- rock-salt RbBr (space group Fm-3m, no. 225), at 1 GPa: AM05 calculated bandgap energy 4.50 eV; vs observed: RbBr (rocksalt, Fm-3m) at ambient pressure: band gap = 7.4 eV
- Au<sub>2</sub>RbKO<sub>4</sub> (space group Amm2, no. 38), -2% isotropic strain within the (001) plane: r2SCAN meta-GGA calculated bandgap energy 1.81 eV
- Pt<sub>5</sub>Ba (space group P6/mmm, no. 191), -0.75% isotropic strain within the (0001) plane: DFT (PBEsol) calculated bandgap energy 0.00 eV
- Fe<sub>3</sub>RuC<sub>4</sub> (space group R3, no. 146): DFT-LDA calculated bandgap energy 0.20 eV
- ordered InP<sub>0.5</sub>As<sub>0.5</sub> (space group P-4m2, no. 115): AM05 (remark: doubtful: the gap is so narrow that the bands may be crossed or inverted) calculated bandgap energy 0.14 eV
- ordered Sn<sub>0.5</sub>Ge<sub>0.5</sub>O<sub>2</sub> (space group F-43m, no. 216): DFT (PBEsol) calculated bandgap energy 2.04 eV
- RuTiZrSr<sub>3</sub>O<sub>9</sub> (space group P3m1, no. 156): HSE06 hybrid DFT (remark: doubtful: the run may have ended in a false, metastable or unconverged electronic or spin state) calculated bandgap energy 0.00 eV
- ordered Hf<sub>0.5</sub>Zr<sub>0.5</sub> (space group P-6m2, no. 187), at 6 GPa: DFT (PBE) calculated bandgap energy 0.00 eV